Calculated properties

With ωB97M-V//r²SCAN+rVV10, we obtain for the ligand transfer F* + HBr → Br* + HF, which hands Br to a top Hf atom (originally bonded to 5 F and 3 O) on fluorinated monoclinic HfO2(-111) surface at a F coverage of 18.3 nm⁻² (1.31 nm² surface cell) (remark: r2SCAN+rVV10 missed its lab check on barriers; a higher saddle may lie on the way; a lower path may exist; a surface atom is also pulled from its site; other bonds change too; the product has a lower form; the saddle covers only part of the step; the starting site has a lower form; the surface is metastable, as it has a lower form) an Ea,overall (largest rise from any state to a later one, incl. desorption) of 1.52 eV. With rev-vdW-DF2//r²SCAN+rVV10, we obtain for the ligand transfer F* + SiHCl(CH3)2 → Cl* + SiHF(CH3)2, which hands Cl to a top Li atom (originally bonded to 5 F) on LiF(100) (1.18 nm² cell) (remark: r2SCAN+rVV10 missed its lab check on barriers; the product has a lower form; the saddle covers only part of the step) an Ea,overall (largest rise from any state to a later one, incl. desorption) of 1.75 eV. With rev-vdW-DF2, we obtain for subsurface N migration toward the Si-terminated (112) surface of tetragonal-phase WSi2 (4.8 nitrogen adatoms per square nanometer (4 per cell), all left on the surface but the most weakly bound, which reaches its best buried site no deeper than 2.15 Å from its best site 2.15 to 4.3 Å down) (remark: not checked against measurements) a zero-point-exclusive overall barrier height of 0.65 eV, a ZPE correction to the activation energy of -0.04 eV and a pre-exp. factor (300 °C) of 9.2e+12 s⁻¹. With rev-vdW-DF2, we obtain for inward carbon diffusion at NiAl(100) (Al-terminated) (1.5 carbon atoms nm⁻², surface to subsurface (depth ≤ 2.15 Å), most stable site in each region) (remark: not checked against measurements; the saddle leads to a state with a displaced host atom) a zero-point-exclusive overall barrier height of 2.04 eV, a ZPE correction to the activation energy of -0.03 eV and a pre-exp. factor (300 °C) of 8.8e+12 s⁻¹.